Compound; System; Functional; Remark; Out-of-plane electric field in the film (negative if it opposes the polarization) [MV/cm]
TiN/Al0.67Sc0.33N/TiN stack in short circuit ((0001)-oriented wurtzite film, Ti-terminated (111) electrodes); 8 cation planes thick, ordered alloy with zigzag chains of the rarer cation, rock-salt TiN strained to fit the film, abrupt single-domain model, with Nb in place of the metal of the electrode's first plane at its top interface, polarized toward the top interface; TASK on r²SCAN+rVV10 geometries; "not checked against measurements; the electrode is strained by up to 5.6%"; 6.0
tetragonal (P4mm) PbZr0.5Ti0.5O3(001) sandwiched between short-circuited Au(001) electrodes; 17 cation planes thick, ending in (Zr,Ti)O2, ordered alloy, fcc Au strained to fit the film, abrupt single-domain model; PBEsol on r²SCAN+rVV10 geometries; "not checked against measurements; sensitive to the k-mesh"; -3.4
a shorted capacitor of polar (Pca21) Hf0.5Zr0.5O2 (001) between Ti-ended TiN(111) electrodes; 8 cation planes thick, ordered alloy, rock-salt TiN strained to fit the film, abrupt single-domain model, polarization counted from cubic fluorite, with Nb in place of all the outermost cations and 1/2 O added for each outermost cation at its top interface, polarized toward the top interface; RPBE on r²SCAN+rVV10 geometries; not checked against measurements; 1.9
tetragonal (P4mm) PbZr0.5Ti0.5O3(001) sandwiched between short-circuited Pt(001) electrodes; 16 cation planes thick, ending in (Zr,Ti)O2 below and PbO above, ordered alloy, fcc Pt strained to fit the film, abrupt single-domain model, polarized toward the top interface; RPBE on r²SCAN+rVV10 geometries; not checked against measurements; -0.7
a shorted capacitor of wurtzite Al0.86Sc0.14N (0001) between Ta(111) electrodes; 8 cation planes thick, ordered alloy with zigzag chains of the rarer cation, bcc Ta strained to fit the film, abrupt single-domain model; LDA on r²SCAN+rVV10 geometries; "not checked against measurements; an electrode reconstructed"; -0.7
tetragonal (P4mm) KNbO3(001) sandwiched between short-circuited Pt(001) electrodes; 16 cation planes thick, ending in NbO2 below and KO above, fcc Pt strained to fit the film, abrupt single-domain model, polarized toward the top interface, reached by spontaneous reversal from the opposite polarity; LDA on r²SCAN+rVV10 geometries; "not checked against measurements; a band edge is near the Fermi level in r2SCAN+rVV10, so carriers may spill into the film"; 0.0
wurtzite Al0.67Sc0.33N(0001) film sandwiched between two W(110) electrodes under short-circuit boundary conditions; 8 cation planes thick, ordered alloy with zigzag chains of the rarer cation, bcc W strained to fit the film, abrupt single-domain model, with 1/3 N removed for each outermost cation at its top interface, polarized toward the top interface; LDA on r²SCAN+rVV10 geometries; not checked against measurements; 0.7
VN/Al0.86Sc0.14N/VN stack in short circuit ((0001)-oriented wurtzite film, V-terminated (111) electrodes); 8 cation planes thick, ordered alloy with zigzag chains of the rarer cation, rock-salt VN strained to fit the film, abrupt single-domain model; RPBE on r²SCAN+rVV10 geometries; not checked against measurements; 5.0